{"formula": "monoclinic ZnCdSi2As4", "sg": "C2, #5", "xc": "PET-OMat-S (machine-learned potential)", "ZnSiAs2–CdSiAs2 mixing energy (I-42d endmembers as reference) [meV per atom]": 9.867}